N_Ir defect 0.6 Å beneath the Si-terminated (011) surface of IrSi, lattice constants ordered b < a < c, nitrogen displaced from the site upon relaxation by BEEF-vdW on rescaled rev-vdW-DF2 geometries (remark: the same calculation in rev-vdW-DF2 missed its lab check on pure metals; reference state: a whole plane shifted sideways, so it may depend on the slab's size) => E_segr from a like site at 3.5 Å depth to this site (negative if exothermic) -0.36 eV
m-hafnium dioxide, C_O-N_O, charge 0, spin 1/2, on the O site with 4 Hf at a mean 2.20 Å and the O site with 3 Hf at a mean 2.08 Å, about C1 symmetry, nucleus: Hf with 5 O at 2.02 to 2.40 Å, 1 N at 2.09 Å and 1 C at 2.17 Å, 2.17 Å from the atom with the most spin by r²SCAN on HSE06 geometries (remark: this charge is never the stable one; the isotropic part lacks core polarization) => ¹⁷⁷Hf isotropic hyperfine parameter a_iso -14.8 MHz, ¹⁷⁷Hf dipolar HFC A_dip (A∥ = A_iso + 2A_dip) 0.32 MHz
bare ruthenium(0001), inhibitor layer of pentanenitrile (bound by BuCN → C5H8N* + ½ H2), 1.57 nm² supercell by RPBE//r²SCAN+rVV10 (remark: r2SCAN+rVV10 missed its lab check on layers' densities and losses) => reaction energy per additional molecule on increasing the coverage from 0 to 0.6 nm⁻² 0.33 eV, reaction energy per additional molecule on increasing the coverage from 0.6 to 1.3 nm⁻² 0.49 eV, reaction energy per additional molecule on increasing the coverage from 1.3 to 1.9 nm⁻² 0.66 eV, reaction energy per additional molecule on increasing the coverage from 1.9 to 2.5 nm⁻² 1.35 eV, reaction energy per additional molecule on increasing the coverage from 2.5 to 3.2 nm⁻² 3.32 eV
interstitial H near the Si0.5Ge0.5/Si(001) heterointerface, Si0.5Ge0.5 coherent with the Si substrate, 4.2 Å deep in Si0.5Ge0.5 from interface 1, bonded to 2 Si in the +1 charge state and to 1 Si in the -1 state by TASK (remark: one site in one model; one charge is only metastable; the same calculation in HSE06 missed its lab check) => (0/-1) charge transition level above the VBM of Si0.5Ge0.5 -0.02 eV
polar orthorhombic (Pca21) HfO2 with Nd on 6.25% of the cation sites and compensating vacancies on 1.56% of the O sites, stress-free, single Hf30Nd2O63 special quasirandom structure, collective polarization reversal through the Pbcm intermediate with oxygen crossing the cation planes by LDA (remark: not checked against measurements) => polarization reversal barrier 152.6 meV per formula unit, energy difference between the reversed and initial states at fixed dopant positions 4.2 meV per formula unit, half of the polarisation reversal 2P_s along the c-axis 66.3 μC cm⁻²
gas-phase ion-pair formation e⁻ + dmamp → CH2NMe2⁻ + Me2CO⁺ + e⁻, parent molecule: 1-dimethylamino-2-methyl-2-propoxyl radical by CCSD(T)//ωB97X-D3(BJ) (remark: not checked against measurements) => thermochemical threshold at 0 K 9.61 eV
one Re atom on free-standing monolayer h-BN with a divacancy, where it lands, in a periodic sheet of 70 atoms by HSE06+rVV10 on r²SCAN+rVV10 geometries => HOMO level, with the atom-side vacuum level as zero -5.05 eV, E_LUMO vs. vacuum level on the side with the atom -3.02 eV
La interstitial in a-SiOCN with 11% H, total charge +3, EF halfway between the band edges, sample mean over cells with the metal at each cell's lowest-energy site by r²SCAN+rVV10 on r²SCAN geometries (remark: not checked against measurements; the glass is a bond-switching model) => formation energy with μ_La = E(bulk La) 0.35 eV, solution energy with a gas-phase La atom as reference -3.86 eV
complex of Zn(CH3)Cl with Al(CH3)2Cl formed when ZnCl2 and Al(CH3)3 exchange ligands in the gas phase, multiplicity = 1 by ωB97M-V//ωB97X-D3(BJ) (remark: not checked against measurements) => relative enthalpy at 298 K (vs. separated reactants) -153.1 kJ mol⁻¹
amorphous InGaZnO4 of low density (4.75 g/cm³), O atom (bonded to 2 Ga and 1 Zn; 3.94 Å from the defect) at an O vacancy (charge +2; the missing O was bonded to 1 In, 1 Ga and 1 Zn; nearest metals Zn at 1.9 Å, In at 2.2 Å, Ga at 2.5 Å, Ga at 3.2 Å and Ga at 3.3 Å) by LAK on r²SCAN geometries (remark: such values missed their lab check; a learned potential made the glass) => ¹⁷O NMR quadrupolar coupling parameter C_Q 3.81 MHz
antiphase boundary on (0 0 1) with displacement vector 1/2[1 -1 0] in L12 Al3Lu by PBEsol (remark: not checked against measurements) => APB formation energy per unit area 0.397 J m⁻²
an adatom of Bi on free-standing monolayer 1T-SnS2 by r²SCAN+rVV10 (remark: such values missed their lab check) => (+2/+1) CTL above the VBM 0.20 eV, (+2/+1) CTL below the CBM 1.75 eV, absolute (+2/+1) transition level (vacuum level = 0) -6.91 eV
*Al(CH3)3Cl + *ScCl2 → *Al(CH3)2Cl + *Sc(CH3)Cl2 on the mixed Al/Sc-terminated Al3Sc(111) surface by r²SCAN+rVV10//rev-vdW-DF2 (remark: the same calculation in rev-vdW-DF2 missed its lab check; an adsorbate has partly split; the saddle is only one stage's, and another may be higher; DFT didn't follow the whole path) => activation barrier with respect to the separately adsorbed reactants 0.18 eV
gamma-TiAl in P4/mmm, (001) top surface, current in that plane and perpendicular to [100], single crystal with fully diffuse surfaces by r²SCAN + a Boltzmann size-effect model (remark: not checked against measurements; its bulk resistivity comes from a calculation that missed its lab check) => film resistivity ρ at t = 5 nm, T = 295 K 19.5 μΩ cm, film resistivity ρ at t = 10 nm, T = 295 K 16.7 μΩ cm, film resistivity ρ at t = 20 nm, T = 295 K 15.4 μΩ cm
elementary step Ir(cyclo[C(CHCH3)CHCHCHCH])(CHD)* → Ir(CHD)* + cyclo[C(CHCH3)CHCHCHCH]* over Ir(111), chd: 1,3-cyclohexadiene by harmonic transition-state theory on rev-vdW-DF2 (remark: this method missed its lab check on barriers) => log10 of the rate constant of the forward reaction in s⁻¹ at 200 °C 8.4, log10 of the rate constant of the forward reaction in s⁻¹ at 300 °C 9.5, log10 of the rate constant of the forward reaction in s⁻¹ at 400 °C 10.2, 300 °C reverse rate constant per site at unit coverages, log10(k/s⁻¹) 3.9
ScRu3C in Pm-3m, relaxed using the r2SCAN functional by HSE06 + Boltzmann transport with a constant mean free path (remark: the same calculation in r2SCAN missed its lab check) => apparent Hall density at T = 295 K based on the magnitude of the average RH 4.22 ×10²² cm⁻³, μ_Hall/ℓ (T = 295 K, MFP ℓ in nm) 0.970 cm2/V·s